formula, symmetry, theory, remark, highest-frequency Γ mode without LO–TO splitting [cm^-1]
SnMoF6, C2/m, r2SCAN+U, has imaginary modes; without LO-TO splitting, 605
Th6MnCl15, Im-3m, r2SCAN+rVV10, has imaginary modes; without LO-TO splitting, 256